First-principles data

With PBEsol, we obtain for BeZnCd4Te6 (space group Cm, no. 8) a hole mass (harmonic mean over directions) of 0.224 m_e, a shear modulus (Hill average) of 17.88 GPa, a Young's modulus (Hill average) of 47.40 GPa, a Poisson's ratio (Hill average) of 0.325 and a longitudinal speed of sound in a polycrystal of 3.443 km/s.

Calculations on HgZn3Te4 (space group P3m1, no. 156) with TASK yield a hole mass (harmonic mean over directions) of 0.301 m_e.

Calculations on ZnCdAl4O8 (space group C2/m, no. 12) with HISS (remark: doubtful) yield a hole mass (harmonic mean over directions) of 1.535 m_e.

With rev-vdW-DF2, we obtain for GaAl3P2Sb2 (space group P-4m2, no. 115) a hole mass (harmonic mean over directions) of 0.195 m_e.

With TASK, we obtain for AgCuAl2O4 (space group P-6m2, no. 187) (remark: doubtful) a hole mass (harmonic mean over directions) of 6.984 m_e.

Calculations on Ag4ICl3 (space group Pm-3m, no. 221) with r2SCAN yield a hole mass (harmonic mean over directions) of 0.475 m_e.

Calculations on Sr4SnGeO8 (space group C2/m, no. 12) with r2SCAN (remark: doubtful) yield a hole mass (harmonic mean over directions) of 1.506 m_e.

Calculations on AgBa2Br5 (space group C2/c) with LDA yield a hole mass (harmonic mean over directions) of 0.936 m_e.

Calculations on Ba2Ga2Al2Se3S5 (space group P1, no. 1) with r2SCAN yield a hole mass (harmonic mean over directions) of 0.761 m_e, a highest zone-centre vibration of the computed cell of 467.4 cm⁻¹ and an energy of mixing from BaGaAlS4 and BaGaAlSe4 in the P4/nbm structure of 5.525 meV/atom.

With vdW-DF-cx, we obtain for CaAgPO4 (space group I-4, no. 82) a hole mass (harmonic mean over directions) of 4.243 m_e.

Calculations on Cd4ZnS2Te3 (space group R3m) with r2SCAN yield a hole mass (harmonic mean over directions) of 0.253 m_e.

Calculations on Cs2Be2Br5Cl (space group Cm, no. 8) with PBEsol+D3(BJ) yield a hole mass (harmonic mean over directions) of 1.820 m_e.

Calculations on MgAg2SnS4 (space group P-42m, no. 111) with PBEsol yield a hole mass (harmonic mean over directions) of 0.280 m_e, a shear modulus (Hill average) of 15.44 GPa, a Young's modulus (Hill average) of 42.77 GPa, an elastic constant C11 of 73.36 GPa and an elastic constant C12 of 56.70 GPa.

With PBEsol, we obtain for Cs2SrRuO6 (space group Fm-3m, no. 225) (remark: doubtful) a hole mass (harmonic mean over directions) of 3.572 m_e.

With BEEF-vdW, we obtain for InFBrI (space group R3m, no. 160) (remark: doubtful) a hole mass (harmonic mean over directions) of 0.720 m_e.

With PBEsol, we obtain for GaAlN2 (space group P3m1, no. 156) (keeping the InAlN2 lattice) a hole mass (harmonic mean over directions) of 0.462 m_e.